HSE06 hybrid DFT run on C-type yttrium sesquioxide, Be_Y, Wyckoff 8a site, 6-fold coordinated by O, mean neighbour distance 2.28 Å (remark: this charge state isn't settled) finished: d_NN(Be–O) at q = -1 = 1.60 Å, displacement of Be from the lattice site in charge state -1 = 1.07 Å